Simulation summary

Task: estimate the r²SCAN+rVV10 result for a neutral O interstitial in Zr3PtS8 (R-3m) (24-atom cell, from the pure elements) (remark: doubtful: it includes the strain energy of another functional's geometry).
Answer: defect formation enthalpy ΔH$_{f}$ 2.27 eV

Task: estimate the PET-OMat-S (machine-learned potential) result for a neutral silver antisite on the cesium site (3-fold site) in Cs$_{5}$AgSe$_{3}$ (P31m, trigonal) (27-atom supercell, elemental reference states).
Answer: defect formation enthalpy ΔH$_{f}$ 1.72 eV

Q: What does r²SCAN+rVV10 give for a neutral mercury antisite on the selenium site in tiemannite (HgSe) (Hg-rich environment, 32 atoms per supercell) (remark: doubtful: it includes the strain energy of another functional's geometry)?
A: The defect formation enthalpy ΔH$_{f}$ is 1.85 eV.

Q: What does PET-OMAD-S (machine-learned potential) give for a neutral Se vacancy (site 1 of 2) in Hf2SSe2Te (Pm) (24-atom cell, from the pure elements) (remark: doubtful: it includes the strain energy of another functional's geometry)?
A: The defect formation enthalpy ΔH$_{f}$ is 2.79 eV.

Task: estimate the r2SCAN result for a neutral oxygen vacancy (site 3 of 3) in MgZn$_{2}$O$_{3}$ (Cmc2$_{1}$, orthorhombic) (24-atom supercell, elemental reference states) (remark: doubtful: it includes the strain energy of another functional's geometry).
Answer: defect formation enthalpy ΔH$_{f}$ 4.87 eV

Q: What does PBE give for a neutral tantalum vacancy in TaNbC (P3m1, trigonal) (27-atom supercell, elemental reference states)?
A: The defect formation enthalpy ΔH$_{f}$ is 4.92 eV.

Task: estimate the PBE+D3(BJ) result for a neutral nitrogen vacancy (site 2 of 4) in GeSi$_{2}$N$_{4}$ (P2$_{1}$/m, monoclinic) (28-atom supercell, elemental reference states) (remark: doubtful: it includes the strain energy of another functional's geometry).
Answer: defect formation enthalpy ΔH$_{f}$ 4.65 eV

Q: What does PBE give for a neutral carbon antisite on the aluminum site in Hf$_{5}$Al$_{2}$C$_{3}$ (R$\bar{3}$m, rhombohedral) (30-atom supercell, elemental reference states)?
A: The defect formation enthalpy ΔH$_{f}$ is 2.97 eV.

Q: What does PET-MAD-S 1.6 (machine-learned potential) give for a neutral sulfur vacancy in TaSnS$_{2}$ (P6$_{3}$/mmc, hexagonal) (32-atom supercell, elemental reference states)?
A: The defect formation enthalpy ΔH$_{f}$ is 4.10 eV.

Q: What does LDA give for a neutral silicon vacancy (site 3 of 4) in ordered Si$_{0.5}$Ge$_{0.375}$Sn$_{0.125}$ (Pmm2, orthorhombic) (32-atom supercell, elemental reference states) (remark: doubtful)?
A: The defect formation enthalpy ΔH$_{f}$ is 2.57 eV.

Task: estimate the MACE-MPA-0 (machine-learned potential) result for neutral interstitial gallium in CuAu-ordered GaAs$_{0.5}$Sb$_{0.5}$ (32-atom supercell, elemental reference states).
Answer: defect formation enthalpy ΔH$_{f}$ 1.46 eV

Q: What does SevenNet-0 (machine-learned potential) give for a neutral sulfur vacancy (site 1 of 4) in ordered Zn$_{0.25}$Cd$_{0.75}$S (Cm, monoclinic) (32-atom supercell, elemental reference states)?
A: The defect formation enthalpy ΔH$_{f}$ is 2.54 eV.

Task: estimate the PBEsol result for a neutral barium antisite on the zirconium site in BaZrO$_{3}$ (Cmmm, orthorhombic) ((110) biaxial strain ε = +0.8%, 30-atom cell, relative to the pure elements) (remark: doubtful: it includes the strain energy of another functional's geometry).
Answer: defect formation enthalpy ΔH$_{f}$ 8.38 eV

Q: What does PET-OMat-S (machine-learned potential) give for a neutral Si vacancy (next to 4 Co) in Co2NiSi6 (P-3m1) (36-atom cell, from the pure elements)?
A: The defect formation enthalpy ΔH$_{f}$ is 2.15 eV.

Q: What does PBEsol give for a neutral nitrogen vacancy (site 1 of 2) in In$_{4}$N$_{2}$PSb (P1, triclinic) (32-atom supercell, elemental reference states)?
A: The defect formation enthalpy ΔH$_{f}$ is -1.33 eV.

Q: What does PET-OMat-S (machine-learned potential) give for a neutral antimony vacancy in rock salt LaSb (Fm$\bar{3}$m, cubic) (La-rich environment, 32 atoms per supercell)?
A: The defect formation enthalpy ΔH$_{f}$ is 0.12 eV.

Task: estimate the PBE result for a neutral nickel vacancy in NiSi$_{2}$ (Fm$\bar{3}$m, cubic) (Ni-rich environment, 24 atoms per supercell).
Answer: defect formation enthalpy ΔH$_{f}$ 2.28 eV

Q: What does PBEsol give for a neutral palladium antisite on the silicon site (site 1 of 2) in Pd$_{2}$Si (P31m, trigonal) (Si-rich environment, 27 atoms per supercell) (remark: doubtful)?
A: The defect formation enthalpy ΔH$_{f}$ is 3.56 eV.

Task: estimate the PBE result for a neutral S vacancy (site 1 of 5) in CdZn5S5Se (P3m1) (36-atom cell, from the pure elements).
Answer: defect formation enthalpy ΔH$_{f}$ 3.49 eV

Q: What does PET-OMat-S (machine-learned potential) give for a neutral molybdenum vacancy in ordered W$_{0.5}$Mo$_{0.5}$C (Pmm2, orthorhombic) (32-atom supercell, elemental reference states)?
A: The defect formation enthalpy ΔH$_{f}$ is 5.52 eV.

Q: What does PBE give for a neutral magnesium antisite on the zinc site in ordered Mg$_{0.75}$Zn$_{0.25}$O (R$\bar{3}$m, rhombohedral) (32-atom supercell, elemental reference states)?
A: The defect formation enthalpy ΔH$_{f}$ is -2.88 eV.

Task: estimate the PBEsol result for a neutral oxygen vacancy (next to 1 W) in WO$_{3}$ (P4/nmm, tetragonal) (W-rich environment, 32 atoms per supercell) (remark: doubtful: it includes the strain energy of another functional's geometry).
Answer: defect formation enthalpy ΔH$_{f}$ 1.13 eV

Task: estimate the TPSS result for a neutral selenium antisite on the tungsten site in ordered W$_{0.5}$Mo$_{0.5}$Se$_{2}$ (P$\bar{6}$m2, hexagonal) (24-atom supercell, elemental reference states) (remark: doubtful: it includes the strain energy of another functional's geometry).
Answer: defect formation enthalpy ΔH$_{f}$ 4.95 eV

Task: estimate the PET-MAD-S 1.6 (machine-learned potential) result for neutral interstitial tungsten in RbW$_{2}$O$_{6}$ (Fm$\bar{3}$m, cubic) (36-atom supercell, elemental reference states).
Answer: defect formation enthalpy ΔH$_{f}$ 7.13 eV

Q: What does LDA give for a neutral oxygen vacancy (3-fold site) in InCu$_{7}$O$_{4}$ (P2/m, monoclinic) (24-atom supercell, elemental reference states) (remark: doubtful: it includes the strain energy of another functional's geometry)?
A: The defect formation enthalpy ΔH$_{f}$ is 2.75 eV.

Q: What does SevenNet-l3i5 (machine-learned potential) give for a neutral Th vacancy in ThFe2CSi (Cmcm) (30-atom cell, from the pure elements)?
A: The defect formation enthalpy ΔH$_{f}$ is 4.28 eV.

Q: What does PBE+D3(BJ) give for a neutral Al vacancy (6-fold site) in theta-Al2O3 (C2/m) (30-atom cell, O-rich) (remark: doubtful: it includes the strain energy of another functional's geometry)?
A: The defect formation enthalpy ΔH$_{f}$ is 4.89 eV.

Q: What does PET-OMAD-S (machine-learned potential) give for a neutral indium antisite on the bismuth site in InGaAsBi (Pmm2, orthorhombic) (in-plane biaxial strain of +2.4%, (100)-oriented ({100} in the tetragonal setting), supercell size 32 atoms, elemental reference states)?
A: The defect formation enthalpy ΔH$_{f}$ is -0.08 eV.

Q: What does AM05 give for a neutral H interstitial in B2PAs (P-4m2) (32-atom cell, from the pure elements) (remark: doubtful: it includes the strain energy of another functional's geometry)?
A: The defect formation enthalpy ΔH$_{f}$ is 2.23 eV.

Q: What does PET-OMat-S (machine-learned potential) give for a neutral Nb vacancy in HfNbCN (R3m) (28-atom cell, from the pure elements)?
A: The defect formation enthalpy ΔH$_{f}$ is 3.08 eV.

Q: What does PBEsol give for neutral interstitial oxygen in Hf$_{2}$GeSiO$_{8}$ (I$\bar{4}$m2, tetragonal) (48-atom supercell, elemental reference states)?
A: The defect formation enthalpy ΔH$_{f}$ is 2.09 eV.

Q: What does LAK give for a neutral Al vacancy in D019 YAl3 (P63/mmc) (24-atom cell, Y-rich) (remark: doubtful: it includes the strain energy of another functional's geometry)?
A: The defect formation enthalpy ΔH$_{f}$ is 1.09 eV.